{"compound": "Ag", "space_group": "Im-3m", "experiment": "Ag (phase not stated): Poisson's ratio = 0.37 (drawn, annealed)", "method": "SCAN", "elastic constant C44 [GPa]": 70.14, "Voigt-Reuss-Hill Poisson ratio ν_VRH": 0.412}
{"compound": "Ga1 N5 Sc2 Y2", "space_group": "R3m, rhombohedral", "method": "r2SCAN", "ΔEf [eV/atom]": -1.65}
{"compound": "MoS2", "system": "sheet", "method": "WC", "computed energy gap [eV]": 1.79}
{"compound": "Al1 As1 In2 N2", "space_group": "Imm2, orthorhombic", "method": "PBE+D3(BJ)", "electronic density of states near the Fermi level (within about 0.2 eV) [states/eV per atom]": 0.035}